Calculated properties

Within DFT-r2SCAN, Ni9SiTe2 (I4/mmm) (remark: the magnetic order is undecided) is found to have a net magnetic moment of 0.05 μB per atom.
the LiCuSiS3 (010) surface (Cc) was studied in r2SCAN+rVV10 (remark: a learned potential puts a cut that couldn't be used 0.12 J/m² lower), where its semilocal electron affinity equals 3.19 eV and its semilocal ionisation energy equals 5.32 eV.
Within r2SCAN+rVV10, Th2Pt2PbSn (P-4m2) is found to have a density of 12.46 g/cm³, an energy above competing phases of -1 meV/atom and a cohesive energy of 6.34 eV/atom.
Within DFT-r2SCAN, the Na3Ge3TaSi2O14 (110) surface (P1) is found to have a surface energy of 1.15 J/m².